Simulation summary

compound	case	functional	remark	electric quadrupole interaction constant eQV_zz/h of O-17 [MHz]	EFG asymmetry (Vxx − Vyy)/Vzz
m-HfO2	Ta-on-Hf substitution adjacent to a Sr-on-Hf substitution, charge -2, spin 1/2, about C1 symmetry, nucleus: O with 1 Ta at 2.04 Å and 2 Hf at 2.06 to 2.12 Å, 2.04 Å from the atom with the most spin	HSE06	the sign means little, as η is near 1	1.81	1